Relaxed structures from a DFT study of Mo on Si's site at the Si core of the Frank partial of vacancy type in SiC (P63mc)

They can include metastable forms and reference structures, such as a clean host or a free molecule. Learned potentials proposed many of the starting structures, and made any amorphous part.

The defect in the dipole's cell (C360MoSi359), relaxed in r2SCAN:
720
Lattice="15.9459 -19.0004 0.0069 16.0182 19.0004 0.1043 0 0 12.3107" pbc="T T T"
Si 21.26 -10.891 0.046
C 15.932 -9.074 0.031
C 21.244 -9.005 0.055
Si 19.466 -8.438 0.05
C 19.47 -6.551 0.074
C 14.192 -6.488 0.05
Si 15.978 -5.93 0.069
Si 21.223 -5.872 0.077
C 16.028 -4.06 0.105
C 21.236 -4.007 0.106
C 10.709 -3.707 0.067
Si 17.791 -3.439 0.111
Si 12.548 -3.336 0.104
C 8.991 2.863 0.12
Si 21.25 3.988 0.147
C 10.689 5.603 0.117
Si 7.116 5.741 0.068
C 21.276 5.85 0.106
C 16.01 5.931 0.125
Si 12.457 6.375 0.12
Si 17.77 6.572 0.116
C 7.122 7.647 0.067
C 12.465 8.254 0.097
C 17.767 8.466 0.091
Si 10.656 8.679 0.087
Si 15.989 9.081 0.091
C 10.654 10.562 0.065
C 26.608 -3.273 0.204
C 17.873 -1.566 0.15
C 12.693 -1.511 0.188
Si 10.982 -0.87 0.236
Si 16.133 -0.936 0.161
Si 21.356 -0.916 0.153
C 16.127 0.93 0.194
Si 14.391 1.55 0.209
Si 19.541 1.55 0.223
C 14.295 3.411 0.164
C 19.493 3.421 0.157
Si 10.735 3.744 0.155
Si 16.033 4.057 0.154
C 11.045 0.918 0.296
C 21.278 0.914 0.304
Si 9.225 1.023 0.399
Si 6.358 0.232 1.223
C 4.497 -0.356 1.344
C 25.264 0.457 1.346
C 8 -3.316 1.406
C 2.634 -2.899 1.443
Si 4.462 -2.304 1.417
Si 0.799 0.329 1.424
C 16.788 -16.749 1.468
C 18.618 -14.2 1.519
C 13.233 -14.035 1.5
Si 15.032 -13.486 1.512
Si 20.406 -13.52 1.548
C 15.04 -11.569 1.542
C 9.729 -11.099 1.517
Si 13.284 -10.822 1.536
C 7.943 -8.386 1.501
Si 11.511 -8.146 1.538
C 6.164 -5.673 1.476
Si 7.97 -5.223 1.462
Si 24.218 -1.095 1.546
C 30.908 -0.297 1.538
Si 27.195 0.539 1.48
C 6.351 2.285 1.479
Si 2.668 2.88 1.468
C 20.398 -11.592 1.576
Si 18.604 -10.998 1.562
C 18.592 -9.099 1.583
C 13.262 -8.93 1.554
C 23.917 -8.757 1.604
Si 16.825 -8.458 1.578
Si 22.111 -8.312 1.597
C 16.837 -6.569 1.605
C 22.108 -6.443 1.612
C 11.517 -6.265 1.556
Si 18.602 -5.939 1.616
Si 13.336 -5.832 1.592
Si 23.853 -5.718 1.602
C 18.637 -4.066 1.646
C 13.396 -3.983 1.639
C 23.846 -3.895 1.596
Si 20.385 -3.408 1.646
Si 9.818 -3.01 1.61
Si 25.488 -2.96 1.647
C 29.147 -2.912 1.579
C 27.369 2.523 1.563
Si 29.191 3.03 1.574
Si 8.04 3.305 1.633
Si 23.88 3.794 1.574
C 8.029 5.215 1.619
C 23.933 5.643 1.586
Si 25.754 6.002 1.6
Si 9.776 6.095 1.648
Si 20.415 6.508 1.643
C 9.794 7.979 1.629
Si 7.977 8.367 1.608
C 15.12 8.426 1.635
C 20.416 8.392 1.621
Si 23.993 8.724 1.608
Si 13.325 8.945 1.631
Si 18.654 9.079 1.625
C 13.312 10.848 1.607
C 18.64 10.978 1.606
Si 11.501 11.302 1.599
Si 22.201 11.417 1.602
Si 16.856 11.636 1.604
C 11.477 13.228 1.577
C 16.841 13.559 1.582
Si 13.212 14.103 1.575
Si 18.64 14.176 1.575
Si 14.997 16.765 1.562
Si 15.18 -3.418 1.65
C 15.278 -1.554 1.698
C 20.486 -1.546 1.685
Si 13.551 -0.915 1.725
Si 18.729 -0.938 1.694
Si 16.96 1.562 1.733
C 11.681 3.321 1.707
C 16.897 3.439 1.697
C 22.094 3.357 1.69
Si 13.411 3.99 1.698
Si 18.642 4.056 1.691
C 13.371 5.842 1.664
C 18.641 5.932 1.659
Si 15.125 6.538 1.659
C 9.952 -1.179 1.804
C 13.57 0.927 1.758
C 18.697 0.927 1.752
Si 11.83 1.506 1.809
Si 22.168 1.512 1.882
C 8.767 -0.069 2.047
C 7.285 -0.558 2.611
Si 24.483 1.275 2.83
Si 7.183 -2.509 2.9
Si 3.572 0.307 2.916
C 14.044 -16.689 3.004
Si 15.877 -16.095 3.012
C 15.913 -14.171 3.046
Si 12.382 -13.296 3.043
Si 8.845 -7.848 3.04
C 8.831 -5.949 3.018
Si 5.313 -4.946 3.007
C 5.349 -3.002 2.966
C 1.726 -0.322 2.953
C 28.065 -0.266 3.041
C 3.589 2.238 2.999
Si 5.407 2.907 3.027
Si 17.713 -13.556 3.062
C 17.714 -11.638 3.094
C 12.382 -11.383 3.07
Si 15.94 -10.969 3.087
Si 21.261 -10.889 3.122
Si 10.635 -10.568 3.06
C 15.931 -9.074 3.109
C 21.246 -9.001 3.131
C 10.598 -8.677 3.07
Si 14.174 -8.366 3.101
Si 19.468 -8.437 3.127
Si 24.792 -8.045 3.141
C 14.191 -6.488 3.128
C 24.793 -6.173 3.139
Si 15.977 -5.93 3.147
Si 10.659 -5.571 3.095
Si 26.514 -5.267 3.138
C 10.709 -3.707 3.145
Si 22.985 -3.321 3.137
Si 28.17 -2.326 3.104
C 23.147 -1.423 3.113
Si 29.969 0.36 3.072
C 24.7 3.093 3.094
Si 26.545 3.327 3.111
C 5.383 4.869 3.08
C 26.602 5.248 3.135
Si 7.117 5.743 3.145
Si 23.075 6.328 3.138
C 7.123 7.649 3.144
C 23.076 8.204 3.145
C 10.659 10.564 3.143
C 21.302 10.848 3.143
C 15.971 10.985 3.146
Si 14.17 11.557 3.142
Si 19.537 11.588 3.141
C 14.141 13.5 3.119
C 19.528 13.508 3.119
Si 15.929 14.192 3.117
C 15.919 16.121 3.099
Si 17.738 16.753 3.085
C 19.474 -6.549 3.151
Si 21.228 -5.87 3.153
C 16.026 -4.06 3.184
C 21.248 -4.003 3.173
Si 17.788 -3.438 3.19
Si 12.548 -3.336 3.182
C 26.5 -3.337 3.152
C 17.87 -1.565 3.228
Si 16.131 -0.935 3.239
Si 21.352 -0.916 3.229
C 8.991 2.863 3.198
C 14.295 3.411 3.242
C 19.494 3.422 3.235
Si 10.735 3.745 3.233
Si 21.25 3.989 3.225
Si 16.033 4.058 3.232
C 10.689 5.604 3.195
C 16.01 5.932 3.202
C 21.276 5.85 3.184
Si 12.457 6.376 3.198
Si 17.77 6.573 3.194
C 12.466 8.255 3.175
C 17.766 8.466 3.169
Si 10.657 8.681 3.165
Si 21.32 8.957 3.156
Si 15.989 9.081 3.169
C 12.692 -1.511 3.265
Si 10.982 -0.87 3.314
C 16.126 0.931 3.272
Si 14.391 1.551 3.287
Si 19.54 1.551 3.301
C 11.045 0.918 3.373
C 21.276 0.915 3.382
Si 9.225 1.023 3.477
Si 6.359 0.231 4.3
C 4.498 -0.356 4.421
C 25.259 0.459 4.423
C 16.785 -16.751 4.545
Si 7.97 -5.223 4.539
C 8 -3.316 4.484
C 2.637 -2.9 4.52
Si 4.463 -2.304 4.494
Si 0.796 0.326 4.5
Si 2.667 2.878 4.546
C 18.617 -14.201 4.597
C 13.233 -14.036 4.577
Si 15.031 -13.487 4.59
Si 20.406 -13.52 4.625
C 15.039 -11.569 4.62
C 9.729 -11.098 4.595
Si 18.604 -10.998 4.639
Si 13.284 -10.821 4.613
C 13.262 -8.93 4.632
C 7.943 -8.386 4.578
Si 11.511 -8.146 4.616
C 11.516 -6.265 4.634
C 6.164 -5.673 4.553
C 29.12 -2.93 4.642
Si 24.222 -1.103 4.616
C 30.9 -0.303 4.613
Si 27.188 0.534 4.555
C 6.352 2.285 4.557
C 27.367 2.522 4.639
Si 14.983 16.758 4.63
C 20.398 -11.591 4.652
C 18.593 -9.098 4.659
C 23.919 -8.751 4.679
Si 16.825 -8.458 4.655
Si 22.112 -8.31 4.674
C 16.839 -6.568 4.682
C 22.111 -6.441 4.688
Si 18.604 -5.939 4.692
Si 13.336 -5.832 4.669
Si 23.858 -5.715 4.679
C 18.642 -4.065 4.721
C 13.395 -3.983 4.716
C 23.841 -3.894 4.676
Si 15.178 -3.418 4.728
Si 20.392 -3.407 4.72
Si 9.818 -3.01 4.687
Si 25.492 -2.974 4.669
Si 29.189 3.028 4.651
Si 8.04 3.306 4.71
Si 23.879 3.799 4.655
C 8.03 5.216 4.696
C 23.933 5.646 4.666
C 13.371 5.843 4.742
C 18.641 5.933 4.736
Si 25.754 6.004 4.678
Si 9.777 6.096 4.725
Si 15.125 6.538 4.737
Si 20.415 6.508 4.721
C 9.795 7.981 4.707
Si 7.978 8.37 4.684
C 15.121 8.425 4.712
C 20.416 8.392 4.699
Si 23.993 8.723 4.686
Si 13.327 8.943 4.709
Si 18.654 9.079 4.703
C 13.316 10.844 4.686
C 18.639 10.978 4.684
Si 11.507 11.298 4.681
Si 22.201 11.417 4.679
Si 16.855 11.636 4.681
C 11.494 13.213 4.669
C 16.839 13.558 4.66
Si 13.216 14.092 4.658
Si 18.639 14.176 4.653
C 15.276 -1.553 4.776
C 20.484 -1.546 4.761
Si 13.55 -0.915 4.802
Si 18.727 -0.938 4.771
C 13.57 0.927 4.835
C 18.696 0.928 4.829
Si 16.959 1.563 4.81
C 11.681 3.321 4.784
C 16.897 3.44 4.774
C 22.094 3.358 4.768
Si 13.411 3.991 4.775
Si 18.642 4.056 4.769
C 9.952 -1.179 4.882
Si 11.83 1.507 4.887
Si 22.168 1.512 4.96
C 8.767 -0.069 5.125
C 7.285 -0.558 5.689
Si 24.482 1.275 5.911
C 5.349 -3.002 6.044
Si 7.183 -2.509 5.978
C 1.726 -0.322 6.029
Si 3.572 0.307 5.993
C 14.044 -16.688 6.081
Si 15.877 -16.095 6.09
C 15.913 -14.171 6.124
Si 17.713 -13.556 6.139
Si 12.382 -13.296 6.121
C 12.382 -11.383 6.148
Si 10.635 -10.568 6.138
C 10.598 -8.677 6.148
Si 8.845 -7.848 6.117
C 8.831 -5.949 6.096
Si 5.313 -4.946 6.084
C 28.067 -0.265 6.115
Si 29.969 0.361 6.148
C 3.59 2.238 6.076
Si 5.407 2.907 6.104
C 17.714 -11.638 6.171
Si 15.94 -10.969 6.164
Si 21.261 -10.889 6.199
C 15.931 -9.074 6.186
C 21.246 -9.001 6.207
Si 14.174 -8.366 6.178
Si 19.468 -8.437 6.204
Si 24.792 -8.045 6.219
C 14.191 -6.488 6.205
C 19.474 -6.549 6.227
C 24.793 -6.173 6.217
Si 15.977 -5.93 6.223
Si 21.228 -5.87 6.23
Si 10.659 -5.571 6.173
Si 26.514 -5.266 6.212
C 21.249 -4.003 6.25
C 10.709 -3.707 6.223
Si 22.986 -3.321 6.214
C 26.5 -3.335 6.181
Si 28.171 -2.325 6.171
C 23.146 -1.422 6.182
C 24.7 3.092 6.172
Si 26.545 3.327 6.188
C 5.383 4.869 6.157
C 26.601 5.248 6.212
Si 7.117 5.743 6.222
Si 23.075 6.327 6.218
C 7.123 7.649 6.219
C 23.076 8.203 6.224
C 17.766 8.466 6.247
Si 10.657 8.682 6.244
Si 21.32 8.957 6.234
Si 15.989 9.081 6.247
C 10.659 10.565 6.223
C 21.302 10.848 6.221
C 15.97 10.985 6.225
Si 14.17 11.558 6.221
Si 19.537 11.588 6.219
C 14.141 13.5 6.204
C 19.528 13.508 6.196
Si 15.928 14.192 6.196
C 15.92 16.121 6.167
Si 17.739 16.753 6.158
C 16.025 -4.06 6.26
Si 17.788 -3.438 6.265
Si 12.548 -3.336 6.26
C 17.869 -1.565 6.305
C 12.693 -1.511 6.343
Si 16.131 -0.935 6.317
Si 21.351 -0.916 6.304
C 16.126 0.931 6.35
C 8.991 2.863 6.276
C 14.295 3.411 6.319
C 19.494 3.422 6.312
Si 10.735 3.745 6.311
Si 21.25 3.988 6.303
Si 16.033 4.058 6.31
C 10.689 5.604 6.272
C 16.01 5.932 6.28
C 21.276 5.85 6.262
Si 12.457 6.376 6.276
Si 17.77 6.573 6.271
C 12.466 8.255 6.253
Si 10.982 -0.87 6.392
Si 14.391 1.551 6.364
Si 19.539 1.551 6.378
C 11.046 0.918 6.451
C 21.275 0.914 6.459
Si 9.225 1.023 6.555
Si 6.358 0.232 7.378
C 4.497 -0.355 7.498
C 25.265 0.458 7.499
C 16.788 -16.748 7.623
C 6.164 -5.673 7.631
Si 7.97 -5.223 7.617
C 8 -3.316 7.561
C 2.634 -2.899 7.597
Si 4.462 -2.304 7.572
Si 0.799 0.33 7.577
Si 27.196 0.539 7.63
C 6.351 2.285 7.634
Si 2.668 2.88 7.623
C 18.618 -14.2 7.674
C 13.233 -14.035 7.654
Si 15.032 -13.486 7.667
Si 20.406 -13.52 7.702
C 15.04 -11.569 7.697
C 20.398 -11.592 7.728
C 9.729 -11.099 7.673
Si 18.604 -10.998 7.716
Si 13.284 -10.822 7.691
C 18.592 -9.099 7.735
C 13.262 -8.93 7.71
Si 16.825 -8.458 7.732
C 7.943 -8.386 7.656
Si 11.511 -8.146 7.694
C 11.517 -6.265 7.712
Si 13.336 -5.832 7.747
Si 25.488 -2.957 7.691
C 29.151 -2.911 7.704
Si 24.214 -1.093 7.686
C 30.908 -0.296 7.688
C 27.369 2.523 7.716
Si 29.191 3.03 7.729
Si 23.88 3.792 7.736
C 23.933 5.641 7.745
C 16.841 13.559 7.738
Si 13.212 14.105 7.743
Si 18.64 14.176 7.73
Si 14.998 16.765 7.698
C 23.917 -8.757 7.754
Si 22.111 -8.312 7.751
C 16.837 -6.569 7.758
C 22.107 -6.443 7.764
Si 18.602 -5.939 7.768
Si 23.853 -5.719 7.755
C 18.636 -4.066 7.795
C 13.396 -3.983 7.794
C 23.849 -3.896 7.756
Si 15.18 -3.418 7.805
Si 20.385 -3.408 7.793
Si 9.818 -3.01 7.765
C 20.484 -1.546 7.836
Si 18.728 -0.938 7.848
Si 8.04 3.305 7.788
C 22.094 3.355 7.846
Si 18.642 4.056 7.847
C 8.029 5.215 7.774
C 13.371 5.842 7.819
C 18.641 5.932 7.814
Si 25.753 6.002 7.757
Si 9.776 6.095 7.803
Si 15.124 6.539 7.814
Si 20.415 6.508 7.799
C 9.794 7.979 7.785
Si 7.977 8.367 7.76
C 15.119 8.427 7.79
C 20.416 8.391 7.777
Si 23.993 8.723 7.764
Si 13.325 8.946 7.788
Si 18.654 9.079 7.781
C 13.311 10.85 7.765
C 18.64 10.978 7.761
Si 11.499 11.305 7.763
Si 22.201 11.417 7.757
Si 16.856 11.636 7.759
C 11.473 13.235 7.763
C 15.278 -1.554 7.854
Si 13.551 -0.915 7.88
C 13.57 0.927 7.913
C 18.696 0.927 7.907
Si 16.959 1.562 7.888
C 11.681 3.321 7.862
C 16.897 3.439 7.852
Si 13.411 3.99 7.853
C 9.952 -1.179 7.96
Si 11.831 1.506 7.964
Si 22.169 1.509 8.036
C 8.767 -0.069 8.202
C 7.284 -0.558 8.766
Si 24.483 1.253 8.995
C 26.616 -3.252 9.125
C 5.348 -3.002 9.122
Si 7.182 -2.509 9.055
C 1.726 -0.32 9.107
Si 3.572 0.308 9.071
C 14.05 -16.681 9.158
Si 15.88 -16.091 9.168
C 15.915 -14.168 9.201
Si 17.714 -13.554 9.217
Si 12.38 -13.298 9.199
C 17.715 -11.637 9.248
C 12.381 -11.384 9.225
Si 15.94 -10.969 9.242
Si 10.635 -10.569 9.215
C 10.598 -8.677 9.226
Si 8.845 -7.848 9.195
C 8.831 -5.949 9.174
Si 5.313 -4.946 9.162
Si 28.233 -2.262 9.232
C 23.145 -1.423 9.248
C 28.096 -0.244 9.187
Si 29.982 0.375 9.225
C 3.59 2.239 9.153
Si 5.407 2.907 9.182
C 5.383 4.869 9.235
C 15.915 16.125 9.248
Si 17.737 16.755 9.238
Si 21.26 -10.891 9.276
C 15.932 -9.074 9.264
C 21.244 -9.005 9.283
Si 14.175 -8.366 9.256
Si 19.466 -8.439 9.281
Si 24.78 -8.059 9.3
C 19.469 -6.552 9.303
C 14.192 -6.488 9.283
C 24.763 -6.197 9.299
Si 15.978 -5.93 9.302
Si 21.222 -5.873 9.307
Si 10.66 -5.571 9.25
Si 26.459 -5.301 9.325
C 16.028 -4.06 9.338
C 21.235 -4.008 9.317
C 10.709 -3.707 9.301
Si 17.791 -3.439 9.343
Si 12.548 -3.336 9.337
Si 22.97 -3.312 9.288
C 24.7 3.077 9.255
Si 26.545 3.319 9.268
C 26.6 5.244 9.291
Si 7.116 5.741 9.299
C 21.276 5.849 9.34
Si 23.075 6.327 9.295
Si 17.77 6.572 9.349
C 7.122 7.647 9.297
C 23.076 8.203 9.301
C 12.465 8.254 9.331
C 17.766 8.466 9.324
Si 10.656 8.679 9.321
Si 21.32 8.957 9.311
Si 15.989 9.081 9.324
C 10.653 10.562 9.301
C 21.302 10.848 9.299
C 15.971 10.986 9.302
Si 14.171 11.558 9.299
Si 19.537 11.588 9.296
C 14.146 13.503 9.279
C 19.528 13.509 9.274
Si 15.931 14.194 9.272
C 17.873 -1.566 9.384
C 12.693 -1.511 9.421
Si 16.133 -0.935 9.395
Si 21.354 -0.915 9.381
C 16.127 0.93 9.427
Si 14.391 1.55 9.442
C 8.991 2.863 9.353
C 14.295 3.411 9.397
C 19.494 3.421 9.39
Si 10.735 3.744 9.388
Si 21.25 3.987 9.381
Si 16.033 4.057 9.387
C 10.689 5.603 9.35
C 16.01 5.931 9.357
Si 12.457 6.375 9.353
Si 10.982 -0.87 9.47
C 11.046 0.918 9.529
C 21.277 0.914 9.537
Si 19.541 1.55 9.456
Si 9.225 1.023 9.632
Si 6.358 0.232 10.456
C 8 -3.316 10.639
Si 4.461 -2.304 10.649
C 4.497 -0.355 10.576
C 25.26 0.407 10.579
C 16.789 -16.748 10.701
C 13.232 -14.037 10.732
Si 15.031 -13.486 10.745
C 7.943 -8.386 10.734
C 6.164 -5.673 10.709
Si 7.97 -5.223 10.694
C 2.634 -2.899 10.676
Si 0.8 0.33 10.656
Si 27.194 0.519 10.711
C 6.351 2.285 10.712
Si 2.669 2.88 10.701
C 18.619 -14.199 10.752
Si 20.406 -13.52 10.781
C 15.039 -11.569 10.775
C 20.398 -11.592 10.807
C 9.729 -11.1 10.751
Si 18.605 -10.998 10.795
Si 13.283 -10.822 10.769
C 18.593 -9.099 10.814
C 13.262 -8.93 10.787
C 23.91 -8.764 10.835
Si 16.825 -8.458 10.81
Si 22.104 -8.318 10.829
Si 11.511 -8.147 10.771
C 16.838 -6.569 10.837
C 22.091 -6.456 10.844
C 11.517 -6.265 10.789
Si 18.604 -5.94 10.847
Si 13.337 -5.832 10.825
Si 23.827 -5.707 10.834
C 23.753 -3.889 10.831
Mo 25.723 -3.157 10.818
Si 9.818 -3.01 10.843
C 29.128 -2.913 10.797
Si 24.226 -1.195 10.767
C 30.908 -0.295 10.769
C 27.367 2.514 10.795
Si 29.19 3.028 10.807
Si 23.879 3.793 10.812
C 23.933 5.642 10.821
Si 25.753 6.001 10.834
Si 7.975 8.362 10.839
Si 23.993 8.723 10.841
C 13.319 10.839 10.841
C 18.639 10.978 10.839
Si 11.51 11.289 10.836
Si 22.201 11.417 10.835
Si 16.856 11.637 10.837
C 11.51 13.208 10.824
C 16.841 13.56 10.815
Si 13.219 14.099 10.813
Si 18.64 14.177 10.808
Si 14.993 16.766 10.786
C 18.642 -4.066 10.876
C 13.396 -3.983 10.872
Si 15.181 -3.418 10.883
Si 20.395 -3.411 10.875
C 15.278 -1.554 10.932
C 20.493 -1.548 10.916
Si 18.733 -0.94 10.927
Si 8.04 3.305 10.866
C 11.681 3.321 10.939
C 16.897 3.439 10.93
C 22.094 3.356 10.924
Si 13.411 3.99 10.931
Si 18.642 4.056 10.924
C 8.029 5.215 10.852
C 13.372 5.842 10.897
C 18.641 5.932 10.892
Si 9.776 6.094 10.881
Si 15.126 6.537 10.892
Si 20.415 6.508 10.876
C 9.793 7.978 10.862
C 15.123 8.423 10.868
C 20.416 8.391 10.854
Si 13.329 8.94 10.865
Si 18.654 9.079 10.858
C 9.952 -1.179 11.037
Si 13.551 -0.915 10.958
C 13.57 0.927 10.991
C 18.698 0.926 10.985
Si 11.831 1.506 11.042
Si 16.961 1.562 10.966
Si 22.172 1.509 11.114
C 8.767 -0.069 11.28
C 7.284 -0.558 11.844
Si 7.182 -2.509 12.133
Si 3.572 0.308 12.149
Si 24.481 1.252 12.054
C 14.05 -16.681 12.237
Si 15.88 -16.091 12.245
Si 5.313 -4.946 12.24
C 5.348 -3.002 12.199
C 1.726 -0.32 12.186
C 3.59 2.239 12.232
C 15.915 -14.168 12.279
Si 17.714 -13.554 12.295
Si 12.381 -13.297 12.276
C 17.715 -11.637 12.326
C 12.381 -11.384 12.303
Si 15.94 -10.969 12.32
Si 10.635 -10.569 12.293
C 10.598 -8.677 12.303
Si 14.175 -8.366 12.334
Si 8.845 -7.848 12.273
C 8.831 -5.949 12.251
Si 10.66 -5.571 12.328
Si 26.468 -5.305 12.342
Si 28.226 -2.267 12.349
C 28.095 -0.245 12.28
Si 29.981 0.374 12.307
Si 5.407 2.907 12.26
C 24.701 3.078 12.324
Si 26.544 3.32 12.342
C 5.383 4.869 12.313
C 15.915 16.124 12.33
Si 17.737 16.755 12.316
Si 24.78 -8.057 12.372
C 24.765 -6.195 12.368
Si 22.971 -3.311 12.372
C 23.154 -1.424 12.354
C 26.601 5.244 12.368
Si 23.075 6.328 12.371
C 23.076 8.203 12.378
Si 21.32 8.957 12.389
C 21.302 10.848 12.376
C 15.971 10.986 12.38
Si 14.171 11.558 12.375
Si 19.537 11.588 12.374
C 14.146 13.503 12.354
C 19.528 13.509 12.352
Si 15.93 14.194 12.351
